Computed values

A single Au ↔ Sn site swap in AuSn [Pnma, #62] (charge: 0) was studied in r2SCAN, where its formation energy of a close antisite pair equals 0.79 eV.

Within r2SCAN, a single Gd ↔ Ge site swap in Gd₂GeO₅ [P2₁/c, #14] (charge: 0) is found to have a formation energy of a close antisite pair of 3.40 eV.

Within r2SCAN, a single Ca ↔ Gd site swap in Ca₄GdO(BO₃)₃ [Cm, #8] (charge: 0) is found to have a formation energy of a close antisite pair of 0.38 eV.

A single Ba ↔ Mn site swap in Ba₃Mn₂O₈ [R3̄m, #166] (charge: 0) was studied in r²SCAN+U, where its formation energy of a close antisite pair equals 7.30 eV.

Within r2SCAN, a single Ta ↔ Y site swap in YTa₇O₁₉ [P6̄c2, #188] (charge: 0) is found to have a formation energy of a close antisite pair of 2.25 eV.

A single La ↔ Sn site swap in La₃Sn₅ [Cmcm, #63] (charge: 0) was studied in r2SCAN, where its formation energy of a close antisite pair equals 1.58 eV.

Within r2SCAN, a single Sn ↔ Y site swap in Y₅Sn₃ [P6₃/mcm, #193] (charge: 0) (remark: ends as another defect, in which an exchanged atom lies far from the site that it was given) is found to have a formation energy of a close antisite pair of 4.34 eV.

A single Bi ↔ F site swap in BiF₅ [I4/m, #87] (charge: 0) was studied in r²SCAN+rVV10 (remark: ends as another defect, in which an exchanged atom lies far from the site that it was given), where its formation energy of a close antisite pair equals 2.27 eV.